- one Mo atom on free-standing graphene with a divacancy whose 4 rim atoms are replaced by N and O in turn, at the transition state for passing through: r²SCAN+rVV10 out-of-plane distance from the centre plane of the sheet 0.00 Å, QTAIM charge of Mo 1.42 e, shortest Mo-N distance 2.00 Å, shortest Mo-O distance 2.05 Å, structural deformation energy of the sheet 1.17 eV
- amorphous Si2N2O network, reaction Si-O + HBr → Si-Br + H-O of one molecule with one Si-O bond, attack at the Si of one SiO3N1 unit, 1.6 Å bond taken as typical, leaving O shared by 2 Si with a bridging angle of 145°: r²SCAN+rVV10 (remark: a learned potential made the glass; other bonds change too) zero-point energy correction to the pre-reaction complex energy (relative to the free gas and the empty glass) 0.10 eV
- gaseous TaCl5(NCMe), name: (acetonitrile)pentachlorotantalum: ωB97M-V//ωB97X-D3(BJ) (remark: not checked against measurements; far from the other functionals) vertical ionisation energy (VIE) 10.33 eV
- reaction Mo((CH3)3CN)2(N(CH3)2)2(g) + 4 O3(g) → Mo(s) + 12 CO(g) + 15 H2(g) + 2 N2(g): rev-vdW-DF2 (remark: this method missed its lab check, putting depositions too far uphill) ΔEel for the reaction -8.48 eV, Gibbs free energy change at 200 °C for gaseous reactants and products each at 1 bar -27.87 eV, Gibbs free energy change at 300 °C for gaseous reactants and products each at 1 bar -31.17 eV, Gibbs free energy change at 400 °C for gaseous reactants and products each at 1 bar -34.48 eV
- benzene adsorbed on amorphous SiO2 with 4.1 Si-CH3 per nm², coverage 0.69 × 10¹⁴ cm⁻², molecular state: RPBE-D3//r²SCAN+rVV10 (remark: not checked against measurements; one small patch, and a learned potential made the glass) ΔE_ads (negative means binding) -0.60 eV
- β-Si3N4 [P63/m], H_N defect, N site at Wyckoff position 2c (3-fold axis), q = +2: HSE06 (partly with r²SCAN force constants) + T-matrix (remark: not checked against measurements; the defect's scattering is probably a little low; a weak resonance can come from the cell's size; this method makes the pure crystal's conductivity far too high; rough, as a distortion around the defect is nearly unstable) phonon-scattering resonance frequency f_res 3.7 THz
- the aqueous reaction HCl + Ga(OH)2(OGaF(OH)(H2O))(H2O) → GaFCl(OH)(H2O) + Ga(OH)3(H2O), undissociated molecules at 1 mol/L in pure water, no explicit solvent: r²SCAN-D4/SMD//B3LYP-D4 (remark: checked against only a few measurements) G(products) − G(reactants) at 25 °C -21.8 kJ mol⁻¹
- amorphous phase of In-Ga-Zn-O with 3:1:2 cation stoichiometry, O atom (bonded to 1 Ga and 3 Zn at 1.86 to 2.02 Å), non-defective cell, melt-quench realization 5: r²SCAN (remark: such values missed their lab check; a learned potential made the glass) C_Q(¹⁷O) -2.29 MHz, EFG asymmetry parameter η 0.77
- N-vacancy defect near the interface between Si4O5N2 and Si(001), 1.7 Å into a-Si4O5N2 from interface 1, 3 Si neighbors (EF = E_VBM of Si, μ set by N2 molecules): HSE06 (remark: one site in one model; a lower state of another sort isn't counted; not checked against measurements) formation energy of the 0 charge state 4.83 eV
- Ti3SiC2 MAX phase: HSE06 (remark: not checked against measurements) ballistic-limit conductance per cross-sectional area, current crossing the (0001) plane 0.481 ×10¹⁵ S/m², ballistic-limit conductance per cross-sectional area, current crossing the (10-10) plane 0.472 ×10¹⁵ S/m², ballistic-limit conductance per cross-sectional area, current crossing the (11-20) plane 0.474 ×10¹⁵ S/m², ballistic-limit conductance per cross-sectional area, current crossing the (10-11) plane 0.482 ×10¹⁵ S/m², mean ballistic G/A, averaged over all planes 0.504 ×10¹⁵ S/m²
- gas-phase reaction LaCp3(AsH3) → LaCp3 + AsH3: a collision-limit estimate on CCSD(T)//PBE0-D3(BJ) (remark: not checked against measurements) upper-bound log10 k(p→∞) at 200 °C, with k in s⁻¹ 12.3
- B20 CoSi(001) / 7 atomic planes of N-terminated rock-salt TaN(111) / B20 CoSi(001) junction, bottom-to-top order, 5:12:5 commensurate interface supercell (surface cells per layer), max. strain 2.7%, layer-to-layer twist of close-packed rows 7°, then 7°: r²SCAN (remark: an idealized interface; a layer is distorted or partly rebuilt; a lower structure may exist) interlayer spacing at the bottom CoSi/TaN interface 2.10 Å, d_min(Si-N) between the bottom CoSi and the TaN 1.76 Å, d_min(Si-Ta) between the bottom CoSi and the TaN 2.91 Å, d_min(Co-N) between the bottom CoSi and the TaN 1.86 Å, d_min(Co-Ta) between the bottom CoSi and the TaN 2.56 Å
- aqueous scission of the germanium–oxygen bond in Ge(OH)F2-OGe(OH)3 (a molecular model for GeO2) by HF in the presence of H3O⁺, extra explicit H2O: 3, etchant: 1 mol/L, preassociated, mechanism: associative: PBE0-D3(BJ)/SMD//B3LYP-D4 (remark: this method missed its lab check) relative Gibbs energy of the pre-reactive complex (25 °C, separated reactants as zero) 20.5 kJ mol⁻¹, Gibbs free energy at 25 °C of adduct intermediate Int1 referenced to the infinitely separated reactants -5.2 kJ mol⁻¹, Gibbs free energy of TS2 (Ge–O bond formation) relative to the separated reactants at 25 °C 22.6 kJ mol⁻¹, Gibbs energy ΔG of the 2nd intermediate (addition complex) relative to the infinitely separated reactants at 25 °C -0.6 kJ mol⁻¹, Int3 adduct free energy vs. free reactants (25 °C) -5.4 kJ mol⁻¹, free energy of the fourth transition state (Ge–O bond breaking with hydrogen transfer) with respect to the isolated reactants at 25 °C 18.8 kJ mol⁻¹
- alpha-Al2O3, Fe_Al defect, isotropic average, defect density 1e20 cm-3, +2 charge state, 3 unpaired spins, electron-phonon scattering not included: PBEsol (partly with r²SCAN force constants) + T-matrix and Boltzmann transport (remark: the same calculation in r2SCAN missed its lab check on dopants that give free carriers; the defect's scattering is probably a little low; leaves out scattering by the defect's spin or reorientation) phonon heat conductivity at a temperature of 200 K 54.4 W/m·K, phonon heat conductivity at a temperature of 400 K 22.4 W/m·K, phonon heat conductivity at a temperature of 600 K 14.8 W/m·K
- gaseous PtF6, name: platinum hexafluoride: ωB97M-V without VV10//ωB97X-D3(BJ) (remark: not checked against measurements) isotropic static electronic polarizability 9.01 Å³
- clean RuAl(110), Cl atom (in Cl4Ta; bonded to Ta; one of 2 alike) of reacted TaCl5 (split into Cl4Ta (on Al and Ru) and Cl (on Al and Ru)), adsorption density 1.00 nm⁻²: RPBE ΔSCF on r²SCAN+rVV10 geometries (remark: its lab check passed, but had no case like this; other products may be lower) Cl 2p3/2 core-level binding energy (CLBE, Fermi-level reference, aligned to one measured peak) 198.64 eV
- clean (111) surface of rhodium, Cl atom (in ClSi; bonded to Si) of reacted SiH3Cl (split into ClSi (on Rh) and 3 × H (on Rh)), adsorption density 1.01 nm⁻²: RPBE ΔSCF on r²SCAN+rVV10 geometries (remark: not checked against measurements; other products may be lower) Cl 2p3/2 binding energy shift relative to Cl bonded to Si in gas-phase SiH3Cl (work function of the adsorbate-free surface added) -2.08 eV
- cyclo[C(CH2CH3)CH2CH2CHCH] adsorbed on Ir(111): rev-vdW-DF2 net atoms-in-molecules (AIM) charge of the adsorbate -0.05 e, ΔWF on adsorption, 1.03 nm² per adsorbate -1.26 eV, highest adsorbate normal-mode frequency (harmonic approximation) 3017 cm⁻¹
- CH3F adsorbed on bare cubic TaN(100), distorted, coverage 0.65 per nm², reacted: split into CH3 (on Ta) and F (on Ta), 1 C-F bond opened: r²SCAN+rVV10 (remark: this method missed its lab check; the thin slab distorts; the surface is metastable, as it has a lower form; other products may be lower) reactive adsorption energy relative to the gas-phase molecule (negative = exothermic) -3.75 eV
- substitutional Sn on the Hf site in freestanding 1T-HfSe2 monolayer: dielectric-dependent range-separated hybrid r²SCAN (remark: such values missed their lab check) acceptor ionization energy (0/1-) 1.35 eV, charge-state transition level (0/1-) under the CBM 0.70 eV, (0/-1) transition level referenced to vacuum -5.14 eV, charge-state transition level (1-/2-) referenced to the VBM 1.68 eV, charge-state transition level (1-/2-) under the CBM 0.37 eV, (-1/-2) transition level referenced to vacuum -4.81 eV
- Al-Sc compound Al3Sc [Pm-3m], no deviation from stoichiometry: PBEsol + transition-state theory with r²SCAN vibrations (remark: the same calculation in r2SCAN missed its lab check on diffusion in compounds; a lower path may exist) Ea of the net-transport (non-tracer) diffusivity of Sc at 300 °C 3.97 eV, log10 D_Sc (cm²/s) at 100 °C, net transport, not tracer -53.0, log10 D_Sc (cm²/s) at 300 °C, net transport, not tracer -34.3, log10 D_Sc (cm²/s) at 400 °C, net transport, not tracer -29.1
- (100)-oriented HfF4 surface, reaction HfH* + F* + H2(g) → HfH2* + HF(g) at a top Hf atom (originally bonded to 6 F), simulation cell with a 1.52 nm² cross-section parallel to the surface: HSE06-D3(BJ)//r²SCAN+rVV10 (remark: not checked against measurements) energy change on ligand uptake 1.94 eV
- aminated monoclinic HfO2(001), with 3.8 bridging NH2 and 3.8 bridging OH per nm², recoil ejection of OH from the surface, whole OH group kicked along the outward surface normal, 2 O–Hf bonds to the surface, group's O atom 1.69 Å below the topmost atom, 1.06 nm² cell, 0 K: PBEsol on r²SCAN geometries (remark: not checked against measurements) E_removal (neutral OH to infinite separation, unrelaxed) 6.92 eV
- Au [Fm-3m], pure shear stress on the (111) plane in the [-1-12] direction: PBEsol Cauchy shear stress at 1.4% shear strain 0.23 GPa, Cauchy shear stress at 3.5% shear strain 0.67 GPa, Cauchy shear stress at 7% shear strain 1.52 GPa
- amorphous In-Ga-Zn oxide (In:Ga:Zn = 1:3:2), O atom (bonded to 1 In and 2 Ga; 2.91 Å from the defect) at an O vacancy holding one H (charge -1; as H on metal; the missing O was bonded to 1 Ga and 3 Zn; nearest metals Ga at 1.6 Å, Zn at 1.6 Å, Ga at 2.0 Å, Ga at 3.2 Å and Ga at 3.3 Å): LAK on r²SCAN geometries (remark: such values missed their lab check; a learned potential made the glass; it may ionize in a larger cell; metals trap two of the electrons, and in HSE06 such forms are almost never as stable as charge +1; the sign means little, as η is near 1) C_Q(¹⁷O) 4.22 MHz
- protonolysis reaction BCl3(g) + N2H4(g) → BCl2NHNH2(g) + HCl(g): ωB97M-V//ωB97X-D3(BJ) Eckart tunnelling correction κ for the highest-energy TS at 100 °C 1.3, Eckart tunnelling correction κ for the highest-energy TS at 200 °C 1.2, Eckart tunnelling correction κ for the highest-energy TS at 300 °C 1.1, Eckart tunnelling correction κ for the highest-energy TS at 400 °C 1.1
- BN [F-43m], Zr_B defect: r²SCAN Q_Bader(Zr), q = +1 2.26 e, Q_Bader(Zr), q = 0 1.88 e
- RhAl [Pm-3m], free-standing 0.95 nm diameter [100] nanowire, 16 atoms per repeat, as Al8Rh8: r²SCAN fraction of bulk bonds broken in the ideal cut (bond cutoff 3.09 Å) 27 %, fraction of atoms with CN < CN_bulk in the ideal bulk-truncated structure 75 %
- aqueous protolysis reaction [In(C3H4N2)(H2O)5]³⁺ ⇄ [In(C3H4N2)(OH)(H2O)4]²⁺ + H⁺, ligand, in any protonation state: pyrazole: ωB97M-V/SMD//B3LYP-D4 with 12 explicit outer waters plus a DLPNO-CCSD(T) correction found without them (remark: the same calculation in ωB97M-V/SMD missed its lab check; the method's mean absolute error on like measurements is 1.9 log units; a structure keeps a stray imaginary mode) acid dissociation exponent at 25 °C 1.2
- Mo-decorated Σ11 (113)[1-10] STGB of FCC Cu, sitting substitutionally on Cu positions, solute excess counted as 1.18 solute atoms per nm²: PBEsol + Landauer transport (remark: the same calculation in r2SCAN missed its lab check on pure metals' clean boundaries; what a magnetic solute adds depends strongly on the functional; the functionals differ on the solute's moment; may not be converged; its magnetic state is unsure) additional specific resistance due to the solute 0.39 fΩ m², specific resistance (resistance × area) 0.455 fΩ m², average probability of electron reflection 34.1 %, ballistic Landauer conductance per unit area 0.7495 ×10¹⁵ S/m²
- initially clean TiN(100) with 5.6 nm⁻² N exchanged for O, removal of one surface atom as NO(g), simulation cell with a 0.71 nm² cross-section parallel to the surface: RPBE//r²SCAN+rVV10 (remark: not checked against measurements; an upper bound; r2SCAN+rVV10's magnetism here may be an artefact) E_removal (easiest site found, any ligands from the surface) 9.20 eV
- gas-phase dissociative electron attachment e⁻ + InCl(NEtMe) → In(NEtMe) + Cl⁻: ωB97M-V//ωB97X-D3(BJ) (remark: not checked against measurements) 0 K thermochemical threshold energy -1.12 eV